[PBEsol+DMFT] CaRuO3 in P6322, substitutional Y impurity at the Ca site, 1 out of 6: largest persistent d-electron local moment in the paramagnet = 0.921 μ_B, highest instantaneous on-site magnetic moment of the d electrons = 1.690 μ_B
[PBEsol+DMFT] NbWGeSi3 in P4mm, neutral W vacancy, supercell of 24 atoms: largest persistent d-electron local moment in the paramagnet = 0.068 μ_B, highest instantaneous on-site magnetic moment of the d electrons = 1.719 μ_B
[PBEsol+DMFT] hexagonal ZnS, substitutional Cr impurity at the Zn site, 12.5% Cr doping: largest persistent d-electron local moment in the paramagnet = 3.864 μ_B, highest instantaneous on-site magnetic moment of the d electrons = 3.936 μ_B
[PBEsol+DMFT] MgAl2O4 spinel in Fd-3m, substitutional Cu impurity at the Mg site, 12.5% Cu doping: largest persistent d-electron local moment in the paramagnet = 0.944 μ_B, highest instantaneous on-site magnetic moment of the d electrons = 0.974 μ_B
[PBEsol+DMFT] Nb4O5 in P42/nmc, substitutional Hf impurity at the Nb site, 1 out of 16: largest persistent d-electron local moment in the paramagnet = 0.511 μ_B, highest instantaneous on-site magnetic moment of the d electrons = 1.617 μ_B
[PBEsol+DMFT] MnV2WO8 in Cmmm: largest persistent d-electron local moment in the paramagnet = 4.630 μ_B, highest instantaneous on-site magnetic moment of the d electrons = 4.672 μ_B
[PBEsol+DMFT] CoAsS in Pmn21, neutral As-on-Co antisite defect, supercell of 24 atoms: largest persistent d-electron local moment in the paramagnet = 0.153 μ_B, highest instantaneous on-site magnetic moment of the d electrons = 1.322 μ_B
[PBEsol+DMFT] chalcopyrite CuGaTe2, substitutional Ru impurity at the Ga site, 1 out of 10: largest persistent d-electron local moment in the paramagnet = 0.649 μ_B, highest instantaneous on-site magnetic moment of the d electrons = 1.530 μ_B